porous OSG (SiCOH) network of composition Si27C18O45H54 with three Si atoms for every two methyl groups, one H2 molecule, most favorable site in one cell, center to nearest glass atom 2.78 Å before insertion, shortest contact after insertion 2.68 Å for H–H; rev-vdW-DF2 on r²SCAN+rVV10 geometries (remark: not checked against measurements; the glass is a bond-switching model); incorporation energy E_inc (free-gas reference, negative means bound) -0.10 eV
amorphous SiO2 surface with an OH density of 4.1 nm⁻², reaction O-H* + Ru(tmm)(CO)3 → O-Ru(CO)3(tmm·H)* (Ru(tmm)(CO)3 = tricarbonyl(trimethylenemethane)ruthenium) at a full inhibitor layer of tris(dimethylamino)(methyl)silane (bound by SiMe(NMe2)3 + H* → SiC5H15N2* + C2H7N; 1.4 per nm²), less one molecule per cell,, at a gas pressure of 10 Pa, in a 1.45 nm² simulation cell; transition-state theory on rev-vdW-DF2//r²SCAN+rVV10 (remark: not checked against measurements; one patch of a glass that a learned potential made; the product can fall back, so it assumes a further step that takes 1 s; the slab has a lower form; with estimated vibrations); log10 of the site-normalised net rate (s⁻¹) at 150 °C, parallel reactions not considered -5.4; log10 of the site-normalised net rate (s⁻¹) at 250 °C, parallel reactions not considered -5.2; log10 of the site-normalised net rate (s⁻¹) at 350 °C, parallel reactions not considered -6.5